First-principles data

Calculations on the neutral H interstitial in Ir3Sc5 (P-1) (32-atom cell) with r2SCAN+SOC yield a N(E) within ~0.4 eV of E_F of 0.633 states/eV per atom.
With r2SCAN+SOC, we obtain for neutral antisite La on the Pt sublattice (site 1 of 2) in SnPt2La5 (Fmmm) (32-atom cell) a N(E) within ~0.4 eV of E_F of 0.952 states/eV per atom.
With SOGGA, we obtain for ReMoS3Te (Pm) a N(E) within ~0.4 eV of E_F of 0.438 states/eV per atom.
With r2SCAN, we obtain for a neutral Bi vacancy defect in Bi2Pd9Pt (P4/mmm) (24-atom cell) a N(E) within ~0.4 eV of E_F of 1.109 states/eV per atom.